## Tl₂Sr₂NpO₆ (C2/m, No. 12)
r2SCAN results
E(VB) − E(VB−1) in the spin channel of the valence-band maximum: 0.41 eV
absolute energy difference between the majority- and minority-spin VBMs: 0.39 eV

## CsCuFeF6 (P1)
r2SCAN+U results
E(VB) − E(VB−1) in the spin channel of the valence-band maximum: 0.02 eV